DFT results

crystal  symmetry  system  method  remark  result
atomic F adsorbed on hydroxylated monoclinic ZrO2(001), with 7.5 bridging OH per nm²  -  coverage 0.93 per nm²  ωB97M-V//r2SCAN+rVV10  not checked against measurements; a bond of the surface opens  adsorption energy (negative if bound) -2.27 eV; adsorption energy (against half a free F2 molecule) -1.45 eV
quartz (silica)  P3$_{2}$21  substitutional fluorine on the oxygen site next to hydrogen in an interstitial position, charge-state-specific ground-state geometry  r²SCAN  the pair may not be bound; not checked against measurements  lowest principal value of the elastic dipole (positive if it expands the crystal) (charge +2, Fermi level at the valence band top) -4.1 eV; middle principal value of the elastic dipole (positive if it expands the crystal) (charge +2, Fermi level at the valence band top) -3.1 eV; highest principal value of the elastic dipole (positive if it expands the crystal) (charge +2, Fermi level at the valence band top) 2.9 eV
a-In–Ga–Zn–O with cation ratio In:Ga:Zn = 1:1:2  -  Ga atom (bonded to 4 O at 1.82 to 1.90 Å), non-defective cell, melt-quench realization 2  LAK on r2SCAN geometries  such values missed their lab check; a learned potential made the glass  quadrupole coupling C_Q of ⁷¹Ga 22.8 MHz
single Al atom on suspended pristine single-layer 1H-WSe$_{2}$, 2% biaxial tension applied  -  -  RPBE on r2SCAN+rVV10 geometries  the same calculation in r2SCAN+rVV10 missed its lab check  binding energy (at its deepest site, against the free atom, positive if bound) 0.64 eV
the intermediate in the aqueous cleavage of the Si-C bond of Si(OH)3-CH=CH2 (a cluster model of a low-k film, as made or after a plasma) by HF  -  3 further explicit waters, etchant at 1 mol/L, associative path; at this point: adduct  ωB97M-V/SMD//B3LYP-D4  -  Si-C Wiberg bond order (bond to the leaving group) 0.72; intrinsic atomic orbital charge on the central Si 1.81 e; intrinsic atomic orbital charge on the leaving C -0.60 e; Si-F Wiberg bond order (new bond) 0.45
AbA/CaC/AcA-stacked 3-layer WS$_{2}$  -  stacking order: bottom → top, anions: uppercase  r2SCAN+rVV10  -  lattice constant (fixed at the lone layer's) 3.173 Å
one Ag atom on free-standing pristine graphene, at 4% biaxial tension  -  -  rev-vdW-DF2 on r2SCAN+rVV10 geometries  the same calculation in r2SCAN+rVV10 missed its lab check  binding energy (at its deepest site, against the free atom, positive if bound) 0.18 eV; energy relative to the free atom (at the transition state for passing through) 9.52 eV
Ru(0001) with a quarter monolayer of atomic oxygen adsorbed at hcp hollows in a (2×2) arrangement  -  surface Ru atom (bonded to 9 Ru, and to S of the adsorbate; 1.2 Å below the adsorbate-free surface's top heavy atom) beside intact adsorbed PhSH, areal coverage of 0.99 per square nanometer  r2SCAN+rVV10  at best metastable, as a reacted form is lower  shortest bond length Ru-Ru 2.60 Å; longest bond length Ru-Ru 2.72 Å; bond length Ru-S (to the adsorbate) 2.40 Å